| Compound | Symmetry | Case | Functional | Remark | Result |
|---|---|---|---|---|---|
| oxygen vacancy after NH addition in the near-interface region of an all-amorphous SiO2-on-InGaZnO4 stack (model #2) | - | distance from interface 1 into the amorphous SiO2: 0.4 Å | r²SCAN | one site in one model; shallow levels aren't counted | stable charge across the gap of amorphous InGaZnO4 0.00 e |
| NH3 on the (110) surface of molybdenum precovered with 2.9 (CH3)3CN species per nm² | - | lateral cell area: 1.75 nm² | r2SCAN+rVV10//rev-vdW-DF2 | the same calculation in rev-vdW-DF2 missed its lab check on clean surfaces | adsorption energy (negative if bound) -0.88 eV |
| a-Si3N4 with an areal density of 4.3 per nm² for NH2 and 4.3 per nm² for NH | - | reaction N-H* + Ge2H6 → N-GeH3* + GeH4, 1.16 nm² periodic slab, gas held at 10 Pa | transition-state theory on optB88-vdW//r2SCAN+rVV10 | r2SCAN+rVV10 missed its lab check on sticking probabilities; its edge-sharing tetrahedra may be unusually reactive; one patch of a glass that a learned potential made; the slab has a lower form | log10 of the net rate per site in s⁻¹, ignoring competing reactions (150 °C) -10.1; log10 of the net rate per site in s⁻¹, ignoring competing reactions (250 °C) -8.1; log10 of the net rate per site in s⁻¹, ignoring competing reactions (350 °C) -6.7; log10 of the net rate per site in s⁻¹, ignoring competing reactions (450 °C) -5.7 |
| amorphous In-Ga oxide (In:Ga = 3:1) | - | O atom (bonded to 1 In and 2 Ga; 3.98 Å from the defect) at an O vacancy (charge +2; the missing O was bonded to 4 In and 1 Ga; nearest metals Ga at 2.2 Å, In at 2.2 Å, In at 2.4 Å, In at 2.5 Å and In at 2.6 Å) | r²SCAN | not checked against measurements; a learned potential made the glass; includes a lasting rearrangement of the glass; without the cell's charged background, about 0.2 eV higher per unit of positive charge; with the core hole its sign may differ | initial-state O 1s binding-energy shift (relative to its element's mean in the defect-free film) 0.67 eV; initial-state O 1s binding-energy shift (relative to the same atom without the defect) 0.31 eV |
| bare Cu(111) | - | MoCl5 adsorbed on a full inhibitor layer of 3-hexyne (bound by hexyne → C6H9* + ½ H2; 2.7 per nm²), 1.48 nm² cell | transition-state theory on optB88-vdW//r2SCAN+rVV10 | not checked against measurements; with estimated vibrations | Arrhenius activation energy of molecular desorption (400 °C) 1.74 eV; log10 of the rate constant of molecular desorption in s⁻¹ (250 °C) 0.9; log10 of the rate constant of molecular desorption in s⁻¹ (400 °C) 4.7; log10 of the rate constant of molecular desorption in s⁻¹ (550 °C) 7.0 |
| cristobalite-like germanium(IV) selenide | I-42d | interstitial F (F_i) | DD-RSH-CAM | a lower state may be missing; this method missed its lab check | highest stable charge 1 e; lowest stable charge -1 e |
| amorphous InGaZnO_x (In/Ga/Zn molar ratio 4/1/1) | - | O atom (bonded to 3 In and 1 Zn; 2.81 Å from the defect) at an O vacancy holding one H (charge -1; as H on metal; the missing O was bonded to 3 In and 1 Zn; nearest metals Zn at 1.6 Å, In at 2.1 Å, In at 2.2 Å, In at 3.6 Å and In at 3.7 Å) | r²SCAN | not checked against measurements; a learned potential made the glass; it may ionize in a larger cell; metals trap two of the electrons, and in HSE06 such forms are almost never as stable as charge +1; includes a lasting rearrangement of the glass; without the cell's charged background, about 0.2 eV higher per unit of positive charge; with the core hole its sign may differ | initial-state O 1s binding-energy shift (relative to its element's mean in the defect-free film) -0.15 eV; initial-state O 1s binding-energy shift (relative to the same atom without the defect) 0.03 eV |
| Co substituting for Al at the Σ3 (112)[1-10] symmetric tilt grain boundary in RuAl with the CsCl structure | - | replacing Al at the most open boundary site, coverage of one solute atom per 0.87 nm² | r²SCAN | not checked against measurements; the host has moments that may be an artifact | segregation energy from a substitutional site in bulk RuAl (negative if bound) -0.18 eV |